CrFe4Al6 (Immm) | r2SCAN meta-GGA (remark: doubtful: it includes the strain energy of another functional's geometry) | excess enthalpy over a mechanical mixture of Immm Fe5Al6 and Immm Cr5Al6 20.86 meV/atom